Simulation summary

According to GGA-PBE, the (100) surface of Ca2Pd2Ge (Fdd2) (7.4 Å film) (remark: doubtful: it includes the strain energy of another functional's geometry) has an E_surf of 1.1 J m⁻².
At the LDA level, ThCr2Si2-type Co2BaAs2 shows a DOS within ~0.4 eV of EF of 0.895 states/eV per atom, a spin polarization ratio near the Fermi energy of 6.82 % and a largest on-site spin moment of 0.253 μB.
According to GGA-PBEsol, NiCoSi4 (P4/nmm) has an average volume per atom of 13 Å³/atom.
According to Stillinger-Weber (force field), Cd6Te4SSe (Cm) has an average volume per atom of 31 Å³/atom.
At the GGA-PBE level, marcasite-type FeSe2 (Pnnm) (remark: doubtful) shows a formation enthalpy of -0.4 eV per atom. In experiments on it, the formation enthalpy is -108.7 kJ/mol (298 K).
According to GGA-PBEsol, a (010)-oriented surface of TaAsO (P21/c) (film thickness 11.3 Å) has a workfunction of 4.6 eV.
At the LDA level, a (001)-oriented surface of B20 MnSi (P213) (film thickness 6.8 Å) shows a DOS within ~0.2 eV of EF of 0.651 states/eV per atom, a spin polarization ratio near the Fermi energy of -14.29 % and a largest on-site spin moment of 3.160 μB.
At the LDA level, Hf substituting for Sb in a sheet of BiSbSe2Te (on 1 of 7 sublattice sites) shows a calculated width of the largest electronic gap close to EF of 0.649 eV and a calculated HOMO-LUMO gap of 0.000 eV.
According to r²SCAN, the neutral Th self-interstitial in L12 Rh3Th (thorium-rich, 32 atoms/cell) (remark: doubtful) has an energy of formation of 0.2 eV.
According to r2SCAN+rVV10, antiperovskite SnCa3O (Pm-3m) has a calculated HOMO-LUMO gap of 0.112 eV.
According to SevenNet-l3i5 (machine-learned potential), Zn4Se3O (Amm2) has a formation enthalpy of -0.7 eV per atom.
At the GGA-PBE level, a (010)-oriented surface of PdTiSi2 (P21/m) (film thickness 3.5 Å) shows a DOS within ~0.2 eV of EF of 0.753 states/eV per atom.